Simulation summary

Q: What does transition-state theory on rev-vdW-DF2//r²SCAN+rVV10 give for the reaction O-H* + Ru(EtCp)2 → O-Ru(EtCp)* + EtCpH (Ru(EtCp)2 = bis(ethylcyclopentadienyl)ruthenium) at a full inhibitor layer of pivalic acid (bound by tBuCOOH + OH* → C5H9O2* + H2O; 2.8 per nm²), less one molecule per cell, on a-SiO2 with a surface OH coverage of 4.1 per nm² (supercell area 1.45 nm², p_gas = 10 Pa) (remark: not checked against measurements; one patch of a glass that a learned potential made; the separated products may be too high; the slab has a lower form; with estimated vibrations)?
A: The Arrhenius activation energy of desorption of the gaseous product (250 °C) is 1.20 eV and the log10 of the rate constant of desorption of the gaseous product in s⁻¹ (250 °C) is 6.2.